Calculated properties

According to LAK on r²SCAN geometries, an O atom (bonded to 1 In and 3 Zn at 1.92 to 2.16 Å) in amorphous indium zinc oxide with an atomic In:Zn ratio of 1:3 (defect-free, quenched sample 6) (remark: such values missed their lab check; a learned potential made the glass; the sign means little, as η is near 1) has a C_Q (e²qQ/h) of ¹⁷O of -2.35 MHz.
According to DD-r²SCAN, the Y$_{La}$–Y$_{La}$ pair in A-type lanthanum(III) oxide (in its lowest form at each charge) (remark: the supercell may bias an open shell's anisotropy; not checked against measurements) has a min eig(P$_{ij}$), elastic dipole tensor, q = +1, E$_{F}$ − E$_{VBM}$ = 0 (positive for expansion) of -13.0 eV, an elastic dipole tensor, middle principal component, q = +1, E$_{F}$ at VBM, positive if the defect expands the lattice of -8.4 eV and an elastic dipole tensor, max. principal value (q = +1, E$_{F}$ at VBM, > 0 for expansion) of -6.5 eV.
At the r²SCAN level, Ag$_{i}$ in wurtzite gallium(III) nitride [No. 186] (charge +1, atom: Ag with 5 N at 2.06 to 2.55 Å and 5 Ga at 2.29 to 2.57 Å, part of the defect) shows a ground-state Bader charge of Ag of 0.33 e.
At the r²SCAN+rVV10 level, the reaction O-InMe2* + OH → O-InMe(OH)* + Me (ligand's substitution by a radical; following O-H* + InMe3 → O-InMe2* + CH4; the grafted In is bonded to one O and one OH of the surface) on hydroxylated bixbyite In$_{2}$O$_{3}$(111), OH_br density = 3.4 nm⁻² (br = bridging) (1.78 nm² cell) (remark: other bonds change too) shows an interatomic distance of the newly created In-O bond in the reaction product of 2.06 Å.
According to LAK on r²SCAN geometries, an In atom (bonded to 6 O; to 5 O without the defect; 2.77 Å from the defect) at interstitial H (charge -1; as a hydroxyl; nearest metals Zn at 2.5 Å, Zn at 2.6 Å, In at 2.7 Å, In at 2.8 Å and In at 2.9 Å) in amorphous indium zinc oxide with an atomic In:Zn ratio of 2:1 (remark: such values missed their lab check, which had only other elements; a learned potential made the glass; metals trap two of the electrons, and in HSE06 such forms are almost never as stable as charge +1; includes a lasting rearrangement of the glass; the sign means little, as η is near 1) has a QCC C_Q for In-115 of -187 MHz.
At the r²SCAN+rVV10 level, initially bare Pd(111), after adsorbing 15.3 Br per nm² (0.79 nm² cell) (remark: a rebuilt layer, which a real surface needn't reach; from a provisional projection; its electronic state is in doubt; r2SCAN+rVV10's magnetism here may be an artefact) shows a back-bond strength as mean ICOHP before modification, Pd–Pd bonds that stay intact at surface Pd bonding to 2 added Br of -0.90 eV and a post-modification mean ICOHP of surviving Pd-Pd back bonds at surface Pd bonded to 2 added Br of -0.85 eV.
At the r²SCAN level, Cr$_{i}$ in α-aluminum trifluoride (remark: the guest may have taken a host atom's site; may be far off, from a poor partition) shows a chromium Bader net charge at a total defect charge of -1 of 0.59 e.
At the r²SCAN+rVV10 level, the band of the W-O stretch of O bonded to Ga and W (mixed with the Ga-O stretch of O bonded to Ga and W; one mode per cell) at the reacting site after the step O-WF5* + H2O → O-WF4(OH)* + HF (earlier: WF6 binds at O-H and loses F as HF) on a-InGaZnO$_{4}$ with 6.9 surface OH sites per nm² (1.2 nm² cell) (remark: such values missed their lab check in r2SCAN+rVV10; one small patch, and a learned potential made the glass; the product may have lower forms) shows a harmonic frequency ω of 859 1/cm and a ν̃_harm with H replaced by ²H of 864 1/cm.